According to r2SCAN on r2SCAN+rVV10 geometries, a C atom (bonded to H and 2 C, and to Ir of the surface; C-C 1.49 to 1.51 Å, C-surface Ir 2.08 Å; one of 2 alike) of intact adsorbed CoCp2 on bare Ir(111) (coverage 0.98 per nm²) (remark: partly dissociated, with a bond stretched by over 18%) has a Bader charge of C (ground state) of -0.07 e, a Bader charge of C (with the core hole, counting its charge) of -1.04 e, an adsorbate's gain of Bader electrons with the core hole (which overstates the charge transfer) of 0.93 and a range of the initial-state C 1s shifts over the like atoms (highest less lowest) of 0.19 eV.